HSE06-D3(BJ)//r²SCAN+rVV10 predicts that the etch step (*O)SiF3 + CF4(g) → *OCF3 + SiF4(g) (CF4 breaking the last Si-O back bond; once the site has reacted with 2 HF) on amorphous SiO₂ with a surface OH concentration of 4.1 × 10¹⁴ cm⁻² (at the Si atom initially coordinated to three F at 1.56, 1.57 and 1.57 Å and one O at 1.60 Å, breaking the 1.60 Å bond, 1.45 nm² supercell) (remark: one patch of a glass that a learned potential made; one site of one small amorphous model; the surface is metastable, as it has a lower form) has a calculated thin-slab bandgap (before the etch step, surface states included) of 7.52 eV, a highest occupied level of the slab relative to the vacuum level before reaction of -9.15 eV, an E_LUMO (slab, before reaction, vs. vacuum) of -1.62 eV, a calculated E_gap (thin slab, incl. surface states, TS) of 3.58 eV, a calculated HOMO–LUMO gap of the thin slab after the step (including surface states, any gaseous product removed) of 7.54 eV and an E_HOMO of the reacted slab (E_vac = 0, any gas product removed) of -9.29 eV.